formula  system  functional  remark  result
monoclinic ZrO2(001) on amorphous SiO2  Zr atom (bonded to 5 O at 1.88 to 2.22 Å; 1.3 Å into the monoclinic ZrO2 from the interface) in a stack  HSE06 hybrid DFT  one small model of the interface  ground-state Zr partial charge from intrinsic atomic orbitals 1.61 e
P + Ta system (two neutral atoms in free space)  zero of energy at infinitely separated atoms, lowest electronic state obtained  scalar-relativistic PBE0  not checked against measurements; lacks spin-orbit coupling, which matters here  pair interaction energy at an interatomic distance of 1.5 Å 10.35 eV; pair interaction energy at an interatomic distance of 1.6 Å 4.433 eV; pair interaction energy at an interatomic distance of 1.8 Å -1.890 eV; pair interaction energy at an interatomic distance of 2 Å -4.031 eV
AlH3(N(CH3)3) adsorbed on Al-terminated θ-CuAl2(001)  -  RPBE//rev-vdW-DF2  the same calculation in rev-vdW-DF2 missed its lab check  energy of adsorption (negative = exothermic) -1.04 eV; formation energy w.r.t. Al(s) + CH$_{4}$(g) + NH$_{3}$(g) + H$_{2}$(g) 2.33 eV
gallium zinc oxide (amorphous, 2 Ga per 1 Zn)  Ga atom (bonded to 4 O; 3.06 Å from the defect) (the higher in coupling of 2 such) at interstitial H (charge +1; as a hydroxyl; nearest metals Zn at 2.3 Å, Ga at 2.4 Å, Zn at 2.6 Å, Zn at 2.8 Å and Ga at 3.1 Å)  LAK on r2SCAN geometries  such values missed their lab check; a learned potential made the glass  NQCC C_Q for Ga-71 13.7 MHz